{"formula": "HfGeO4", "sg": "Pmmm", "xc": "HSE06", "calculated VBM–CBM gap [eV]": 3.05}
{"formula": "Na3LiH4S4", "sg": "P1", "xc": "HSE06+BSE", "binding energy of the first direct exciton [eV]": 1.099, "lowest optically allowed excitonic transition energy [eV]": 3.345, "589 nm refractive index with excitonic contributions included": 1.907}
{"formula": "SiO2", "sg": "P2_1", "case": "at 16 GPa", "xc": "PBEsol", "lowest optical phonon frequency at Γ (imaginary shown as negative) [1/cm]": 50.79, "direction-averaged optical dielectric constant": 2.721, "mean long-wavelength refractive index": 1.649, "expt.": "SiO2 (amorphous, silica glass) at ambient pressure: refractive index 1.459 (fibre); SiO2 (phase not stated) at ambient pressure: electronic permittivity 2.3 (square of refractive index)"}
{"formula": "Cd3ZnTe4", "sg": "Amm2", "xc": "HSE06", "enthalpy of formation [eV/atom]": -0.59}
{"formula": "BaAuZn2Si", "sg": "I4mm", "xc": "LDA", "DOS within ~0.2 eV of E_F [states/eV per atom]": 0.354}
{"formula": "CsRbKSb", "sg": "F-43m", "xc": "LDA", "m_e* [m₀]": 0.11}
{"formula": "W5Al", "sg": "P4/mmm", "xc": "r²SCAN", "V/N [A^3/atom]": 15.7}
{"formula": "KHI2", "sg": "I4/mcm", "xc": "r²SCAN", "crystal density [g cm⁻³]": 3.489, "mean nearest-neighbor separation [Å]": 2.357, "cell parameter a [Å]": 8.044, "lattice parameter c [Å]": 8.647, "mean first-shell distance at the I site [Å]": 1.912}
{"formula": "NaBiSe2", "sg": "R-3m", "xc": "BLYP", "V/N [A^3/atom]": 29.2}
{"formula": "ZrVCr4", "sg": "F-43m", "xc": "PBEsol", "DOS within ~0.4 eV of E_F [states/eV per atom]": 0.890, "isotropic shear modulus μ (Hill approximation) [GPa]": 70.95, "isotropic Young's modulus in the Voigt–Reuss–Hill (VRH) scheme [GPa]": 192.0, "highest Γ-point phonon frequency of the simulation cell [1/cm]": 412.0, "mixing enthalpy with respect to Fd-3m ZrCr2 and Fd-3m VCr2 [meV atom⁻¹]": 22.01, "Poisson's ratio (Voigt–Reuss–Hill average)": 0.353}
{"formula": "Nb2Se3Te", "sg": "P-6m2", "xc": "rVV10", "lowest optical phonon frequency at Γ (imaginary shown as negative) [1/cm]": 11.20}
{"formula": "Sn3Ge8Pb", "sg": "P3m1", "case": "-2.25% biaxial strain in the (11-20) plane, other dimensions held", "xc": "GFN1-xTB (tight binding)", "energy relative to the unstrained structure [meV atom⁻¹]": 12.63, "average in-plane stress (tensile positive) [GPa]": -3.236}